We ran r2SCAN meta-GGA on WRu2Be (211) in Fm-3m and found that its work function is 4.4 eV. As measured, Mo2N (phase not stated) has a work function of 5.33 eV. When tetragonal Mo2N (100) is calculated with r2SCAN meta-GGA, the work function is 4.0 eV. When Ta2ReTc (110) in Fm-3m is calculated with r2SCAN meta-GGA, the work function is 4.7 eV. When Nb5InC2 (001) in Immm is calculated with r2SCAN meta-GGA, the work function is 4.2 eV. When Nb3WMo6 (111) in P2_1/m is calculated with r2SCAN meta-GGA, the work function is 3.9 eV. We ran r2SCAN meta-GGA on Ta2Be3 (130) in Cmcm and found that its work function is 4.5 eV. We ran r2SCAN meta-GGA on Ti3Ni4Si4 (121) in Immm (no spin) and found that its work function is 4.6 eV. When Sb3Se4 (001) in C2/m is calculated with r²SCAN+D4, the work function is 4.6 eV.